Q: What does PBEsol give for Rh8Au (I4/mmm)?
A: The density is 13.56 g/cm³, the mean distance to the nearest neighbour is 2.634 Å, the lattice constant a is 8.099 Å, the lattice constant c is 3.809 Å and the mean distance from the Au site to its 12 nearest neighbours is 2.737 Å.

Q: What does r²SCAN give for Ba2BiAsO2Te3 (Cm)?
A: The density is 6.092 g/cm³, the mean distance to the nearest neighbour is 2.458 Å, the lattice constant a is 14.51 Å, the lattice constant b is 4.319 Å, the lattice constant c is 10.06 Å and the β of the conventional cell is 122.7 °.

Q: What does HSE06+D3 give for TeAsCl (P3m1)?
A: The density is 4.909 g/cm³, the mean distance to the nearest neighbour is 2.746 Å, the lattice constant a is 3.876 Å, the lattice constant c is 6.186 Å and the mean distance from the Cl site to its 3 nearest neighbours is 2.756 Å.

Q: What does PBEsol give for Ba2PVN4 (P4mm)?
A: The density is 5.821 g/cm³, the mean distance to the nearest neighbour is 2.049 Å, the lattice constant a is 3.938 Å, the lattice constant c is 7.589 Å and the mean distance from the P site to its 5 nearest neighbours is 1.980 Å.

Q: What does r²SCAN give for Au4Si3Sb (I4/mmm)?
A: The density is 10.76 g/cm³, the mean distance to the nearest neighbour is 2.585 Å, the lattice constant a is 5.382 Å, the lattice constant c is 10.60 Å and the mean distance from the Si site to its 6 nearest neighbours is 2.659 Å.

Task: estimate the r²SCAN result for Sr2NiSeO6 (I4/m) (remark: not the ground state).
Answer: density 5.902 g/cm³, mean distance to the nearest neighbour 1.993 Å, lattice constant a 5.423 Å, lattice constant c 7.825 Å and mean distance from the Se site to its 6 nearest neighbours 1.816 Å

Q: What does r²SCAN give for rock-salt scandium nitride (Fm-3m) (biaxial ε∥ = -0.5%, (001) plane)?
A: The density is 4.301 g/cm³, the mean distance to the nearest neighbour is 2.244 Å, the shortest distance from N to its first shell of neighbours is 2.244 Å, the longest distance from N to its first shell of neighbours is 2.261 Å and the strain normal to the (001) plane is 0.267 %.
In experiments on unstrained ScN (cubic, Fm-3m), the density is 4.21 g/cm³ (theoretical density).

Q: What does HSE06 give for RbZn2I5 (C2)?
A: The density is 3.984 g/cm³, the mean distance to the nearest neighbour is 2.752 Å, the lattice constant a is 13.07 Å, the lattice constant b is 6.284 Å, the lattice constant c is 8.672 Å and the β of the conventional cell is 95.34 °.

Task: estimate the PBEsol result for Na2HfTaO6 (P4/mmm).
Answer: density 6.411 g/cm³, mean distance to the nearest neighbour 2.152 Å, lattice constant a 5.684 Å, lattice constant c 4.019 Å and mean distance from the Na site to its 12 nearest neighbours 2.842 Å

Q: What does PBEsol give for AmCl2 (P21/c)?
A: The density is 6.590 g/cm³, the mean distance to the nearest neighbour is 2.836 Å, the lattice constant b is 7.113 Å, the β of the conventional cell is 98.88 ° and the mean distance from the Cl site to its first shell of neighbours is 2.872 Å.
Experimentally, AmCl2 (PbCl2 type, Pnma) has a density of 6.78 g/cm³.

Q: What does r2SCAN+rVV10 give for SiSTe (P2/m)?
A: The density is 4.494 g/cm³, the mean distance to the nearest neighbour is 2.450 Å, the lattice constant a is 6.096 Å, the lattice constant b is 3.522 Å, the lattice constant c is 6.539 Å and the β of the conventional cell is 98.81 °.

Task: estimate the r2SCAN+D3(BJ) result for HfZr2PtSe8 (P1).
Answer: density 6.753 g/cm³, mean distance to the nearest neighbour 2.600 Å, lattice constant a 7.159 Å, lattice constant b 7.241 Å and lattice constant c 13.23 Å

Task: estimate the r²SCAN result for Zr3Rh4Ni (P4/mmm).
Answer: density 9.486 g/cm³, mean distance to the nearest neighbour 2.764 Å, lattice constant a 4.438 Å, lattice constant c 6.613 Å and mean distance from the Zr site to its 14 nearest neighbours 2.949 Å

Task: estimate the PBEsol result for Rb2LiAuH6 (I4/mmm).
Answer: density 4.141 g/cm³, mean distance to the nearest neighbour 1.934 Å, lattice constant a 5.617 Å, lattice constant c 9.685 Å and mean distance from the Li site to its 2 nearest neighbours 1.787 Å

Task: estimate the r²SCAN result for SrPtSn (P213).
Answer: density 7.801 g/cm³, mean distance to the nearest neighbour 2.811 Å, lattice constant a 6.992 Å and mean distance from the Sn site to its 3 nearest neighbours 2.578 Å

Task: estimate the PBEsol result for OsSn2 (Fmmm).
Answer: density 12.17 g/cm³, mean distance to the nearest neighbour 2.797 Å, lattice constant a 5.685 Å, lattice constant b 9.053 Å, lattice constant c 9.070 Å and mean distance from the Os site to its 10 nearest neighbours 2.806 Å

Task: estimate the PBEsol result for B1 beryllium oxide.
Answer: density 3.494 g/cm³, mean distance to the nearest neighbour 1.811 Å, lattice constant a 3.623 Å and shortest distance from Be to another atom 1.811 Å
As measured, BeO (P63mc) has a density of 3.01 g/cm³ (theoretical density).

Q: What does PBEsol give for LiInSi (F-43m)?
A: The density is 4.183 g/cm³, the mean distance to the nearest neighbour is 2.683 Å, the lattice constant a is 6.197 Å and the mean distance from the Si site to its 8 nearest neighbours is 2.683 Å.

Q: What does r²SCAN give for Co2WAl3 (P-4m2)?
A: The density is 7.083 g/cm³, the mean distance to the nearest neighbour is 2.427 Å, the lattice constant a is 3.980 Å, the lattice constant c is 5.662 Å and the mean distance from the Al site to its 4 nearest neighbours is 2.460 Å.

Q: What does r²SCAN give for W2RuAg (P4/mmm)?
A: The density is 15.62 g/cm³, the mean distance to the nearest neighbour is 2.748 Å, the lattice constant a is 3.887 Å, the lattice constant c is 4.058 Å and the mean distance from the Ag site to its 12 nearest neighbours is 2.789 Å.

Q: What does r²SCAN give for Cu5Co7 (P3m1)?
A: The density is 9.123 g/cm³, the mean distance to the nearest neighbour is 2.467 Å, the lattice constant a is 2.485 Å, the lattice constant c is 24.85 Å and the mean distance from the Cu site to its 12 nearest neighbours is 2.518 Å.

Task: estimate the r²SCAN result for Ti4CrMoNi2 (P4/mmm).
Answer: density 6.743 g/cm³, mean distance to the nearest neighbour 2.631 Å, lattice constant a 4.333 Å, lattice constant c 5.990 Å and mean distance from the Ni site to its 8 nearest neighbours 2.640 Å

Q: What does PBEsol give for Na2MgSiS4 (I-42m)?
A: The density is 2.391 g/cm³, the mean distance to the nearest neighbour is 2.389 Å, the lattice constant a is 7.112 Å, the lattice constant c is 6.223 Å and the mean distance from the Si site to its 4 nearest neighbours is 2.147 Å.

Task: estimate the HSE06+D3 result for C7H5Bi (Pc).
Answer: density 3.084 g/cm³, mean distance to the nearest neighbour 1.198 Å, lattice constant a 3.613 Å, lattice constant b 6.159 Å, lattice constant c 14.46 Å and mean distance from the Bi site to its 2 nearest neighbours 2.229 Å

Task: estimate the r²SCAN result for YVNi2Sn2 (R3m).
Answer: density 7.245 g/cm³, mean distance to the nearest neighbour 2.485 Å, lattice constant a 4.256 Å, lattice constant c 21.68 Å and mean distance from the V site to its 4 nearest neighbours 2.532 Å

Q: What does r²SCAN give for Ti5N4 (R-3m)?
A: The density is 5.190 g/cm³, the mean distance to the nearest neighbour is 2.094 Å, the lattice constant a is 3.001 Å, the lattice constant c is 36.35 Å and the mean distance from the Ti site to its first shell of neighbours is 2.110 Å.

Task: estimate the PBEsol result for Ag2UF6 (P-62m).
Answer: density 7.669 g/cm³, mean distance to the nearest neighbour 2.320 Å, lattice constant a 6.212 Å, lattice constant c 3.678 Å and mean distance from the Ag site to its 9 nearest neighbours 2.614 Å

Task: estimate the r²SCAN result for RaSrCaFeS6 (F-43m).
Answer: density 4.175 g/cm³, mean distance to the nearest neighbour 2.555 Å, lattice constant a 9.857 Å and mean distance from the S site to its first shell of neighbours 2.273 Å

Task: estimate the r²SCAN result for Ca2IrInO6 (C2/m).
Answer: density 6.418 g/cm³, mean distance to the nearest neighbour 2.060 Å, lattice constant a 9.575 Å, lattice constant b 5.616 Å, lattice constant c 5.630 Å and β of the conventional cell 124.3 °

Q: What does PBEsol give for IrRh2Fe3Cu2 (Fmmm)?
A: The density is 11.55 g/cm³, the mean distance to the nearest neighbour is 2.570 Å, the lattice constant a is 6.981 Å, the lattice constant b is 7.547 Å, the lattice constant c is 7.557 Å and the mean distance from the Cu site to its 12 nearest neighbours is 2.604 Å.

Q: What does r²SCAN give for Sn7SSe4Te2 (R-3m)?
A: The density is 6.030 g/cm³, the mean distance to the nearest neighbour is 3.020 Å, the lattice constant a is 4.309 Å, the lattice constant c is 73.66 Å and the mean distance from the Sn site to its 6 nearest neighbours is 3.046 Å.

Task: estimate the PBEsol result for cubic calcium titanate (Pm-3m).
Answer: density 3.973 g/cm³, mean distance to the nearest neighbour 2.081 Å, lattice constant a 3.844 Å and shortest distance from Ti to another atom 1.922 Å
Experimentally, it has a = 3.81 Å (E2_1 (perovskite type), listed as cubic, diffraction). Experimentally, CaTiO3 (perovskite, orthorhombic Pbnm, Pnma) has a density of 4.044 g/cm³ (from unit cell).